[r2SCAN] barium aluminum tin hydride (BaAlSnH) [P3m1]: calculated band gap = 0.89 eV
[HISS] intermetallic Co2PdNi [P-6m2], (11-20)-oriented surface, 3.8 Å thin film (remark: doubtful: the cells may be in different spin or electronic states, so their differences needn't come from the stated change): density of states within about 0.2 eV of the Fermi level = 0.211 states/eV per atom, spin polarisation near the Fermi level = -2.66 %, largest spin moment on one atom = 2.374 μB
[r2SCAN] SSe2TeZn4 [R3m]: hole mass (harmonic mean over directions) = 0.301 m_e
[PBEsol] intermetallic SrNiCuGa [R3m], Ba dopant on a Sr site (BaSr), 1 in every 8 substituted: density of states within about 0.4 eV of the Fermi level = 0.542 states/eV per atom